With r²SCAN, we obtain for ZrFeSi [P4/nmm] a μ_0M_s of 0.59 T and a spin polarization at the Fermi level of 9 %. Calculations on K2CuVCl6 [C2] with r2SCAN+U+rVV10 yield a μ_0M_s of 0.10 T. Calculations on Cs2PaI8 [C2/m] with r2SCAN+rVV10 yield a μ_0M_s of 0.002 T and a spin polarization at the Fermi level of 69 %. Calculations on Ni2PtNpO8 [Cmmm] with r2SCAN+U yield a μ_0M_s of 0.43 T and a spin polarization at the Fermi level of 99 %. Calculations on NaLi2CeCl6 [R3] with r2SCAN+U yield a μ_0M_s of 0.049 T. With r2SCAN+U, we obtain for V(PO4)(OH) [P-1] a μ_0M_s of 0.14 T. With r²SCAN, we obtain for Ce5Mg8Ge8 [C2/m] a μ_0M_s of 0.13 T and a spin polarization at the Fermi level of 77 %. With r2SCAN+U, we obtain for Cu3Fe4V6O24 [P1] a μ_0M_s of 0.025 T. Calculations on Sc5NSe4 [I4/m] with r²SCAN yield a μ_0M_s of 0.026 T and a spin polarization at the Fermi level of -30 %. Calculations on RhPd2Ag [R-3m] with r²SCAN yield a μ_0M_s of 0.34 T and a spin polarization at the Fermi level of -43 %. With r2SCAN+rVV10, we obtain for La4Rh3Bi8 [P-4m2] a μ_0M_s of 0.024 T and a spin polarization at the Fermi level of -1 %. With r²SCAN, we obtain for Ti2TaCo [P4/mmm] a μ_0M_s of 0.14 T and a spin polarization at the Fermi level of -10 %.